Calculated properties

At the rev-vdW-DF2 level, Cu(CF2C(O)CHC(CF3)O) adsorbed on Al/Cu-terminated η2-CuAl(001) (axes b < c < a) shows a shortest bond from adsorbate Cu to surface Cu of 2.42 Å, a closest Cu(ads)–Al(surf) contact of 2.44 Å, a closest O(ads)–Al(surf) contact of 1.85 Å, a closest C(ads)–Al(surf) contact of 2.13 Å, a r$_{max}$(O–C), adsorbate-internal bonds of 1.34 Å and a maximum C–C bond distance in the adsorbate of 1.51 Å.